Crystal  System  Theory  Remark  Result
a-In–Ga–Zn–O with cation ratio In:Ga:Zn = 10:1:1  In atom (neighbours O at 1.99, 2.05, 2.06 and 2.07 Å; nearest metal Zn at 3.15 Å; 2.17 Å from the defect) at an O vacancy (charge +2; the missing O was bonded to 4 In; nearest metals In at 2.0 Å, In at 2.2 Å, In at 2.3 Å, In at 2.3 Å and Ga at 3.4 Å)  r²SCAN  such values missed their lab check, which had only other elements; a learned potential made the glass  quadrupole coupling C_Q of ¹¹⁵In -284 MHz; field-gradient asymmetry η 0.65
amorphous In₂O₃ (a-In₂O₃)  In atom (bonded to 6 O; 3.12 Å from the defect) at an O vacancy (charge +2; the missing O was bonded to 3 In; nearest metals In at 2.2 Å, In at 2.3 Å, In at 2.4 Å, In at 3.1 Å and In at 3.2 Å)  r²SCAN  such values missed their lab check, which had only other elements; a learned potential made the glass  quadrupole coupling C_Q of ¹¹⁵In -73 MHz; field-gradient asymmetry η 0.50
a-InGaO (In:Ga = 3:1)  In atom (bonded to 6 O; 3.71 Å from the defect) at an O vacancy (charge +2; the missing O was bonded to 2 In and 2 Ga; nearest metals Ga at 2.3 Å, In at 2.3 Å, Ga at 2.4 Å, In at 2.6 Å and Ga at 3.4 Å)  HSE06 on r2SCAN geometries  such values missed their lab check, which had only other elements; a learned potential made the glass; includes a lasting rearrangement of the glass  quadrupole coupling C_Q of ¹¹⁵In -187 MHz
a-InZnO (In:Zn = 1:2)  In atom (bonded to 5 O and 1 H; to 6 O without the defect; 2.37 Å from the defect) at an O vacancy with one H 2.5 Å away (charge -1; as H on metal; the missing O was bonded to 1 In and 3 Zn; the metals nearest to the vacant site are In at 1.6 Å, Zn at 1.8 Å, Zn at 1.8 Å, Zn at 2.1 Å and In at 3.4 Å)  r²SCAN  such values missed their lab check, which had only other elements; a learned potential made the glass; it may ionize in a larger cell; metals trap two of the electrons, and in HSE06 such forms are almost never as stable as charge +1  quadrupole coupling C_Q of ¹¹⁵In 280 MHz; field-gradient asymmetry η 0.29
a-In–Ga–Zn–O with cation ratio In:Ga:Zn = 3:2:1  In atom (bonded to 5 O; to 6 O without the defect; 2.30 Å from the defect) at interstitial H (charge -1; as a hydroxyl; nearest metals Ga at 2.3 Å, In at 2.3 Å, In at 2.6 Å, In at 2.9 Å and Ga at 2.9 Å)  LAK on r2SCAN geometries  such values missed their lab check, which had only other elements; a learned potential made the glass; it may ionize in a larger cell; metals trap two of the electrons, and in HSE06 such forms are almost never as stable as charge +1  quadrupole coupling C_Q of ¹¹⁵In -212 MHz
a-InGaO (In:Ga = 1:2)  In atom (bonded to 6 O; to 5 O without the defect; 2.84 Å from the defect) at an O vacancy (charge +2; the missing O was bonded to 3 Ga; nearest metals Ga at 1.9 Å, Ga at 2.2 Å, Ga at 2.6 Å, In at 2.8 Å and Ga at 3.1 Å)  LAK on r2SCAN geometries  such values missed their lab check, which had only other elements; a learned potential made the glass; includes a lasting rearrangement of the glass  quadrupole coupling C_Q of ¹¹⁵In 141 MHz
amorphous In-Ga oxide (In:Ga = 1:1)  In atom (bonded to 6 O at 2.07 to 2.45 Å), defect-free, quenched sample 7  LAK on r2SCAN geometries  such values missed their lab check, which had only other elements; a learned potential made the glass  quadrupole coupling C_Q of ¹¹⁵In 207 MHz
a-In–Ga–Zn–O with cation ratio In:Ga:Zn = 5:1:6  In atom (with a share of the trapped electrons; neighbours O at 2.17, 2.17, 2.18 and 2.48 Å; nearest metal Zn at 2.59 Å; 2.36 Å from the defect) at an O vacancy holding one H (charge -1; as H on metal; the missing O was bonded to 2 In and 2 Zn; nearest metals Zn at 2.0 Å, In at 2.0 Å, Zn at 2.2 Å, In at 2.4 Å and Zn at 3.1 Å)  r²SCAN  such values missed their lab check, which had only other elements; a learned potential made the glass; it may ionize in a larger cell; metals trap two of the electrons, and in HSE06 such forms are almost never as stable as charge +1  quadrupole coupling C_Q of ¹¹⁵In -269 MHz; field-gradient asymmetry η 0.32